Computed values

- W(110) (clean surface), HfCl4 adsorbed on a full inhibitor layer of 1,2-ethanedithiol (bound by ethanedithiol → C2H5S2* + ½ H2; 3.4 per nm²), less one molecule per cell,, A = 1.48 nm² per cell: transition-state theory on optB88-vdW//r2SCAN+rVV10 (remark: not checked against measurements; with estimated vibrations) Arrhenius activation energy of molecular desorption (250 °C) 2.24 eV, log10 of the rate constant of molecular desorption in s⁻¹ (150 °C) -8.4, log10 of the rate constant of molecular desorption in s⁻¹ (250 °C) -3.3, log10 of the rate constant of molecular desorption in s⁻¹ (350 °C) 0.2
- Mo(110) (clean surface), MoO2Cl2 adsorbed on a full inhibitor layer of octylphosphonic acid (bound by OctPO3H2 → PC8H18O3* + ½ H2; 5.9 per nm²), less one molecule per cell,, A = 1.54 nm² per cell: transition-state theory on r2SCAN+rVV10 (remark: not checked against measurements; it binds more strongly between the inhibitors; the reference layer relaxed to a lower form; with estimated vibrations) Arrhenius activation energy of molecular desorption (400 °C) 0.73 eV, log10 of the prefactor of molecular desorption in s⁻¹ (400 °C) 16.4, log10 of the rate constant of molecular desorption in s⁻¹ (250 °C) 9.4, log10 of the rate constant of molecular desorption in s⁻¹ (400 °C) 11.0, log10 of the rate constant of molecular desorption in s⁻¹ (550 °C) 12.0
- amorphous SiO₂ surface bearing 4.1 OH groups per nm², dicarbonyl(cyclopentadienyl)cobalt adsorbed on a full inhibitor layer of (dimethylamino)trimethylsilane (bound by SiMe3(NMe2) + H* → SiC3H9* + C2H7N; 2.8 per nm²), less one molecule per cell,, A = 1.45 nm² per cell: transition-state theory on r2SCAN+rVV10 (remark: not checked against measurements; one patch of a glass that a learned potential made; the slab has a lower form; with estimated vibrations) Arrhenius activation energy of molecular desorption (250 °C) 0.53 eV, log10 of the prefactor of molecular desorption in s⁻¹ (250 °C) 17.2, log10 of the rate constant of molecular desorption in s⁻¹ (150 °C) 10.9, log10 of the rate constant of molecular desorption in s⁻¹ (250 °C) 12.1, log10 of the rate constant of molecular desorption in s⁻¹ (350 °C) 12.9
- H/Si(110) (1 H on each first-layer Si), MoCl5 adsorbed, A = 1.25 nm² per cell: transition-state theory on r2SCAN+rVV10 (remark: not checked against measurements) Arrhenius activation energy of molecular desorption (250 °C) 0.38 eV, log10 of the prefactor of molecular desorption in s⁻¹ (250 °C) 16.6, log10 of the rate constant of molecular desorption in s⁻¹ (150 °C) 12.1, log10 of the rate constant of molecular desorption in s⁻¹ (250 °C) 13.0
- amorphous HfO₂ surface bearing 6.7 OH groups per nm², tetrakis(dimethylamido)hafnium adsorbed on a full inhibitor layer of imidazole (bound by imidazole + OH* → C3H3N2* + H2O; 3.3 per nm²), A = 1.19 nm² per cell: transition-state theory on optB88-vdW//r2SCAN+rVV10 (remark: not checked against measurements; one patch of a glass that a learned potential made; with estimated vibrations) Arrhenius activation energy of molecular desorption (250 °C) 1.58 eV, log10 of the rate constant of molecular desorption in s⁻¹ (150 °C) 2.8, log10 of the rate constant of molecular desorption in s⁻¹ (250 °C) 6.4, log10 of the rate constant of molecular desorption in s⁻¹ (350 °C) 8.9
- bare TiN(100), (1,3-cyclohexadiene)(p-cymene)ruthenium adsorbed on a full inhibitor layer of bis(dimethylamino)dimethylsilane (bound by SiMe2(NMe2)2 → SiC4H12N* + C2H6N*; 1.1 per nm²), less one molecule per cell,, 1.78 nm² cell: transition-state theory on r2SCAN+rVV10 (remark: not checked against measurements; with estimated vibrations) Arrhenius activation energy of molecular desorption (250 °C) 1.25 eV, log10 of the prefactor of molecular desorption in s⁻¹ (250 °C) 18.9, log10 of the rate constant of molecular desorption in s⁻¹ (150 °C) 4.0, log10 of the rate constant of molecular desorption in s⁻¹ (250 °C) 6.9, log10 of the rate constant of molecular desorption in s⁻¹ (350 °C) 8.8
- bare Ru(0001), bis(ethylcyclopentadienyl)ruthenium adsorbed on a full inhibitor layer of p-toluidine (bound by toluidine → C7H8N* + ½ H2; 1.9 per nm²), 1.57 nm² cell: transition-state theory on rev-vdW-DF2//r2SCAN+rVV10 (remark: not checked against measurements; with estimated vibrations) Arrhenius activation energy of molecular desorption (250 °C) 0.64 eV, log10 of the rate constant of molecular desorption in s⁻¹ (150 °C) 10.6, log10 of the rate constant of molecular desorption in s⁻¹ (250 °C) 12.1, log10 of the rate constant of molecular desorption in s⁻¹ (350 °C) 13.1
- H/Si₀.₅Ge₀.₅(100)-(2×1) (two H per dimer, one on each atom), MoCl5 adsorbed, A = 1.22 nm² per cell: transition-state theory on r2SCAN+rVV10 (remark: not checked against measurements; one random arrangement of the alloy) Arrhenius activation energy of molecular desorption (250 °C) 0.73 eV, log10 of the prefactor of molecular desorption in s⁻¹ (250 °C) 16.6, log10 of the rate constant of molecular desorption in s⁻¹ (150 °C) 7.9, log10 of the rate constant of molecular desorption in s⁻¹ (250 °C) 9.6, log10 of the rate constant of molecular desorption in s⁻¹ (350 °C) 10.7, log10 of the rate constant of molecular desorption in s⁻¹ (450 °C) 11.5
- bare Cu(111), (cyclopentadienyl)trimethoxohafnium adsorbed on a full inhibitor layer of butanethiol (bound by BuSH → C4H9S* + ½ H2; 6.1 per nm²), less one molecule per cell,, 1.48 nm² cell: transition-state theory on rev-vdW-DF2//r2SCAN+rVV10 (remark: not checked against measurements; with estimated vibrations) Arrhenius activation energy of molecular desorption (250 °C) 0.56 eV, log10 of the rate constant of molecular desorption in s⁻¹ (150 °C) 11.7, log10 of the rate constant of molecular desorption in s⁻¹ (250 °C) 13.0
- amorphous Si3N4 with 4.3 NH2 and 4.3 NH per nm², tricarbonyl(trimethylenemethane)ruthenium adsorbed on a full inhibitor layer of pinacolborane (bound by HBpin + H* → BC6H12O2* + H2; 1.7 per nm²), less one molecule per cell,, 1.16 nm² cell: transition-state theory on rev-vdW-DF2//r2SCAN+rVV10 (remark: not checked against measurements; one patch of a glass that a learned potential made; the slab has a lower form; with estimated vibrations) Arrhenius activation energy of molecular desorption (250 °C) 0.55 eV, log10 of the rate constant of molecular desorption in s⁻¹ (150 °C) 11.0, log10 of the rate constant of molecular desorption in s⁻¹ (250 °C) 12.2, log10 of the rate constant of molecular desorption in s⁻¹ (350 °C) 13.1
- disordered RuO₂/Ru(0001) with 3.8 OH nm⁻², a stand-in for ruthenium's native oxide, (cyclopentadienyl)trimethoxohafnium adsorbed, A = 1.57 nm² per cell: transition-state theory on rev-vdW-DF2//r2SCAN+rVV10 (remark: not checked against measurements; includes a change of the surface's moments; includes a rearrangement of the surface; its electronic state is in doubt; one patch of a glass that a learned potential made) Arrhenius activation energy of molecular desorption (250 °C) 1.87 eV, log10 of the rate constant of molecular desorption in s⁻¹ (150 °C) 0.8, log10 of the rate constant of molecular desorption in s⁻¹ (250 °C) 5.1, log10 of the rate constant of molecular desorption in s⁻¹ (350 °C) 7.9, log10 of the rate constant of molecular desorption in s⁻¹ (450 °C) 10.0
- OH-terminated wz-CoO(0001), 5.7 bridge-bonded OH per nm², a model for cobalt's native oxide, H2O adsorbed on a full inhibitor layer of ethanol (bound by EtOH + OH* → C2H5O* + H2O; 5.7 per nm²), A = 1.40 nm² per cell: transition-state theory on rev-vdW-DF2//r2SCAN+rVV10 (remark: r2SCAN+rVV10 missed its lab check on layers' densities and losses; includes a rearrangement of the surface; the reference surface relaxed to a lower form; this method nearly closes the oxide's gap) Arrhenius activation energy of molecular desorption (250 °C) 0.67 eV, log10 of the rate constant of molecular desorption in s⁻¹ (150 °C) 9.5, log10 of the rate constant of molecular desorption in s⁻¹ (250 °C) 11.1, log10 of the rate constant of molecular desorption in s⁻¹ (350 °C) 12.1, log10 of the rate constant of molecular desorption in s⁻¹ (450 °C) 12.8
- adsorbate-free amorphous Al₂O₃, tricarbonyl(2,3-dimethylbutadiene)ruthenium adsorbed, A = 1.11 nm² per cell: transition-state theory on ωB97M-V//r2SCAN+rVV10 (remark: not checked against measurements; one patch of a glass that a learned potential made) Arrhenius activation energy of molecular desorption (250 °C) 1.04 eV, log10 of the rate constant of molecular desorption in s⁻¹ (150 °C) 6.9, log10 of the rate constant of molecular desorption in s⁻¹ (250 °C) 9.3, log10 of the rate constant of molecular desorption in s⁻¹ (350 °C) 10.9, log10 of the rate constant of molecular desorption in s⁻¹ (450 °C) 12.1
- amorphous Ta2O5 with 4.7 OH per nm², carrying the product of O-H* + Mo(NMe2)4 → O-Mo(NMe2)3* + HNMe2 (with further changes of bonds), H2 adsorbed, A = 1.27 nm² per cell: transition-state theory on r2SCAN+rVV10 (remark: not checked against measurements; one patch of a glass that a learned potential made; the precursor's own reaction is doubtful; the slab has a lower form) Arrhenius activation energy of molecular desorption (250 °C) 0.05 eV, log10 of the prefactor of molecular desorption in s⁻¹ (250 °C) 13.5, log10 of the rate constant of molecular desorption in s⁻¹ (150 °C) 12.9, log10 of the rate constant of molecular desorption in s⁻¹ (250 °C) 13.0, log10 of the rate constant of molecular desorption in s⁻¹ (350 °C) 13.1, log10 of the rate constant of molecular desorption in s⁻¹ (450 °C) 13.1
- a-WO₃ surface (4.1 OH nm⁻²) representing the native oxide of tungsten, MoCl5 adsorbed on a full inhibitor layer of acetic acid (bound by AcOH + OH* → C2H3O2* + H2O; 3.4 per nm²), A = 1.46 nm² per cell: transition-state theory on r2SCAN+rVV10 (remark: not checked against measurements; one patch of a glass that a learned potential made; with estimated vibrations) Arrhenius activation energy of molecular desorption (400 °C) 1.01 eV, log10 of the prefactor of molecular desorption in s⁻¹ (400 °C) 18.2, log10 of the rate constant of molecular desorption in s⁻¹ (250 °C) 8.5, log10 of the rate constant of molecular desorption in s⁻¹ (400 °C) 10.6, log10 of the rate constant of molecular desorption in s⁻¹ (550 °C) 12.0